{"compound": "one Ne atom on free-standing monolayer h-BN with a single N vacancy", "system": "the relaxed defect's two sides differ, and one is called the upper", "method": "r²SCAN+rVV10", "change in zero-point energy on going from the free gas to the transition state for passing through [eV]": 0.060}
{"compound": "pristine freestanding hexagonal SiO2 bilayer with one CO molecule on it", "method": "r²SCAN+rVV10", "change in zero-point energy on going from the free gas to the transition state for passing through [eV]": 0.055}
{"compound": "one He atom on suspended graphene with a hexagonal hexavacancy whose 6 edge carbons are substituted with O", "method": "r²SCAN+rVV10", "change in zero-point energy on going from the free gas to the transition state for passing through [eV]": 0.016}
{"compound": "one CH4 molecule on free-standing monolayer h-BN with a triangular nine-atom hole (six B and three N) whose 9 rim atoms each carry one H", "method": "r²SCAN+rVV10", "change in zero-point energy on going from the free gas to the transition state for passing through [eV]": 0.057}
{"compound": "one He atom on free-standing monolayer 1H-MoS2 with two S vacancies, one in each face and as close as they can be", "method": "r²SCAN+rVV10", "remark": "bonds of the sheet break open", "change in zero-point energy on going from the free gas to the transition state for passing through [eV]": 0.101}